{"formula": "CrFeCo2", "sg": "I-4m2", "xc": "r2SCAN", "remark": "doubtful", "DOS within ~0.4 eV of E_F [states/eV per atom]": 0.795, "spin polarisation near the Fermi level [%]": -60.25, "largest local spin magnetic moment μ_spin [μB]": 2.959}